{"formula": "CoAl", "sg": "Pm-3m", "case": "randomly placed Co atoms on Al sites, 2.8 per 100 lattice sites, or 6% of the Al sites, begun with parallel moments", "xc": "LDA on PBEsol geometries", "mean size of an atom's magnetic moment [μB]": 0.08, "largest size of an atom's magnetic moment [μB]": 1.51}